Calculated properties

At the DFT-PBEsol level, ScPdIn (space group Cmcm) shows an E_form of -0.73 eV/atom.
At the SOGGA level, Zr6Zn4InSn (space group I4/mmm) shows an E_form of -0.35 eV/atom.
According to vdW-DF-cx, Ca6Ge2O (space group Fm-3m) (remark: doubtful: it includes the strain energy of another functional's geometry) has an E_form of -1.17 eV/atom.
At the hybrid DFT (HSE06) level, PdPt2Pb2 (space group R-3m) shows an E_form of -0.28 eV/atom.